First-principles data

Calculations on a sheet of HfSSe (space group R3m) (3 layers) with DFT-PBEsol (remark: doubtful) yield a conduction band minimum below the vacuum level of 6.18 eV. Calculations on an ultrathin sheet of In₃GaTe₄ (space group Pm) (1 monolayer) with PBE+D3(BJ) (remark: doubtful) yield a conduction band minimum below the vacuum level of 3.98 eV.